{"formula": "PtRh₄Al₅", "sg": "P4/m", "xc": "PBE", "remark": "doubtful: it includes the strain energy of another functional's geometry", "ΔH_f [eV per atom]": -1.0}
{"formula": "AgAl", "sg": "Pmmn", "case": "biaxially strained by -1.2% in the (010) plane", "xc": "PBE", "longest Ag bond length in the first coordination shell [Å]": 3.062, "(010) out-of-plane strain [%]": 1.317}
{"formula": "HfO2", "sg": "Pca21", "experimental value": "HfO2 (phase not stated): band gap = 6.0 eV (gate oxide)", "xc": "LAK", "theoretical electronic band gap [eV]": 5.0}
{"formula": "SnSi₅", "sg": "P3m1", "case": "biaxially strained by +2.4% in the (0001) plane", "xc": "GFN1-xTB (tight binding)", "remark": "without LO-TO splitting", "top zone-centre optical mode [cm-1]": 457}